Computed values

| Compound | Symmetry | Case | Theory | Remark | Result |
|---|---|---|---|---|---|
| FePdAs2Se2(100) | P2_1, monoclinic | 11.7 Å thick film | DFT-PBEsol | doubtful | mean NN distance 2.322 Å; vertical distance between the film's topmost and bottommost nuclei 10.10 Å; shortest interatomic contact 2.239 Å |
| TiSnSe4 | P3m1, trigonal | Cl(Se) (site 3 of 4), 1 out of 16 | PBE+D3(BJ) | doubtful: the moment doesn't fit the electron count, so bands are partly filled on this k-mesh | net μ_spin per cell 0.897 Bohr magnetons; maximum local spin moment 0.244 Bohr magnetons |